Simulation summary

LDA predicts that a (010)-oriented surface of ZrNiSi₂ (Pmn2₁) (5.7 Å film) has a N(E) within ~0.2 eV of EF of 0.580 states/eV per atom.